Ca2Rh2H5 (P4/mmm) was studied in r2SCAN meta-GGA, where its r2SCAN-calculated λ × mean-squared phonon energy equals 1807 meV², its ω_log (r2SCAN) equals 53.3 meV and its thermodynamic critical magnetic field at 0 K equals 0 mT.

D022 Ga3Ta was studied in r2SCAN meta-GGA, where its r2SCAN-calculated λ × mean-squared phonon energy equals 49 meV² and its Allen–Dynes logarithmic average frequency equals 15.7 meV.